DFT results

Calculations on interstitial F at the (103)[010] symmetric tilt grain boundary in C11b MoSi2 (most stable site, solute coverage of 1 atom per 0.99 nm²) with DFT (r2SCAN) yield a shortest F-Si distance from the solute of 1.63 Å, a shortest F-Mo distance from the solute of 2.05 Å, a Bader charge of the F solute of -0.98 e and a Voronoi volume of the F solute of 11.0 Å³.
With DFT (r2SCAN), we obtain for interstitial fluorine at the (210)[001] Σ5 symmetric tilt grain boundary of fluorite NiSi2 (most stable site, solute coverage of 1 atom per 1.30 nm²) a shortest F-Si distance from the solute of 1.64 Å, a Bader charge of the F solute of -0.94 e and a Voronoi volume of the F solute of 16.0 Å³.
With DFT (r2SCAN), we obtain for F interstitial at the coincidence-site-lattice interface between RuAl(110) and Si-terminated 3C-SiC(111) (most favorable segregation site, 1 solute per 1.64 nm², supercell with 13:20 surface cells, rotation angle 16.1°, in-plane strains in SiC of 0.8% and -1.3%) (remark: an idealized interface, with no sites tried inside the SiC; the host has moments that may be an artifact) a shortest F-Si distance from the solute of 1.69 Å, a shortest F-Al distance from the solute of 1.84 Å, a shortest F-Ru distance from the solute of 2.26 Å, a Bader charge of the F solute of -0.98 e and a Voronoi volume of the F solute of 11.3 Å³.